DFT results

Tl2PBi (I-42d)
functional: PET-OMAD-S (machine-learned potential)
G_Hill: 13.37 GPa
Hill Young's modulus EH: 35.93 GPa
C11: 49.53 GPa
C12: 33.94 GPa
C13: 32.49 GPa
C33: 48.46 GPa

SrBiAsO6 (P312), -1.2% biaxial strain in the (0001) plane
functional: DFT (PBEsol)
remark: without LO-TO splitting
highest optical phonon frequency at Γ: 646 cm^-1

Lu2NS (R3m)
functional: DFT (r2SCAN)
DOS near EF (about ±0.2 eV): 0.388 states/eV per atom
mean Fermi velocity ⟨vF⟩: 4.261 10⁵ m/s
direction-averaged Drude plasma frequency: 3.564 eV
unscreened plasma energy in the basal plane: 4.126 eV
c-axis Drude plasma frequency: 2.018 eV
ρ0λ averaged over transport directions: 18.00 10⁻¹⁶ Ω m²

WNi3Cd2 (P4/mmm)
functional: hybrid DFT (HSE06)
mean atomic volume: 14.1 Å3/atom

PbCu2O2 (I41/amd)
functional: DFT (r2SCAN)
remark: doubtful
hole effective mass (harmonic mean over directions): 0.996 m_e

HfAg5 (P4/mmm), (001) biaxial strain, ε = +2%
functional: MACE-MPA-0 (machine-learned potential)
remark: without LO-TO splitting
highest optical phonon frequency at Γ: 147 cm^-1

ordered NaAl0.5Ga0.5Te2 (I-42m)
functional: r2SCAN+D3(BJ)-ATM
ΔEf: -0.77 eV per atom

SrCu (R-3m), ε_[0001] = -3%, uniaxial
functional: DFT (PBEsol)
lowest optical-branch frequency at the BZ center (negative for an imaginary mode): 74.41 cm^-1